## a-InGaZnO4 obtained at a quenching rate of 270 K ps⁻¹, O atom (bonded to 1 In and 3 Ga; to 1 In and 2 Ga without the defect; 2.65 Å from the defect) at an O vacancy (charge 0; the missing O was bonded to 1 Ga and 2 Zn; nearest metals Ga at 1.5 Å, Zn at 1.7 Å, Zn at 1.9 Å, Ga at 2.7 Å and Ga at 2.7 Å)
r²SCAN results
remark: such values missed their lab check; a learned potential made the glass; includes a lasting rearrangement of the glass
¹⁷O quadrupole coupling constant (C_Q): 1.72 MHz
EFG tensor asymmetry: 0.65